Simulation summary

PBEsol gives Co2 Fe1 Mn1 Ni1 in Fmm2 ((001) in-plane biaxial strain of -2.4%) an electronic DOS in a window of about ±0.2 eV centered on the Fermi energy of 1.459 states/eV per atom, a degree of spin polarisation around EF of -19.47 %, a maximum local spin moment of 2.167 μ_B, an energy relative to the unstrained structure of 17.60 meV atom⁻¹ and a mean in-plane stress (negative in compression) of -11.73 GPa.
PBEsol gives B2 Ga5 In1 P8 in R3m (uniaxial [0001] strain of -1.6%) an energy relative to the unstrained structure of 3.039 meV atom⁻¹ and a tension-positive uniaxial stress of -3.126 GPa.
SOGGA gives C10H4Bi2S2 in P21/c an electronic DOS in a window of about ±0.4 eV centered on the Fermi energy of 0.095 states/eV per atom.
PET-OMat-S (machine-learned potential) predicts that Ba2Mg4GaSn3 in P-4m2 (remark: without LO-TO splitting) has a highest-frequency Γ mode without LO–TO splitting of 242 cm⁻¹.
PBEsol predicts that Al1 Fe1 Ga1 in P42/mmc (remark: not the ground state) has a total magnetic moment per atom of 0.27 Bohr magnetons per atom.
PBEsol gives UCdO4 in R-3m (+4.5% biaxial strain in the (0001) plane) (remark: doubtful) an average electron effective mass of 4.18 mₑ.
LDA gives Ga1 Ni1 Pt1 Rh1 in F-43m a V/N of 12.8 Å³ per atom.
r2SCAN gives Al3 Ge1 Mn1 Si1 Y3 in P-6 (AFM, alternating (10-10) planes) (remark: doubtful: it includes the strain energy of another functional's geometry) an E − EFM (FM-initialized reference) of 7.45 meV per Mn atom.
PBEsol predicts that Hg5 Mg1 S2 Te4 in P3m1 has a V/N of 31.2 Å³ per atom.
PBEsol predicts that Ru1 S1 Zr6 in P-1 has a V/N of 20.3 Å³ per atom.
r2SCAN gives Co5 Pt4 in I4/mmm an E_f of -0.13 eV/atom.
PET-OMAD-S (machine-learned potential) predicts that P1 Rh6 Sn3 Sr1 in P-6m2 (remark: without LO-TO splitting) has a highest-frequency Γ mode without LO–TO splitting of 335 cm⁻¹.
HSE12s gives Al4 Co1 Hf2 in Cm (keeping the Ti2CoAl4 lattice) a computed bandgap of 0.00 eV.
HSE06+D3 gives C4H6N2Se4 in P-1 (at a pressure of 1 GPa) a computed minimum direct band gap of 1.549 eV.
MACE-MPA-0 (machine-learned potential) gives Ge1 Ru4 Si3 in R3 (remark: without LO-TO splitting) a highest-frequency Γ mode without LO–TO splitting of 416 cm⁻¹.
GAM predicts that C3 Hf2 Nb2 in C2/m has an electronic DOS in a window of about ±0.2 eV centered on the Fermi energy of 0.304 states/eV per atom.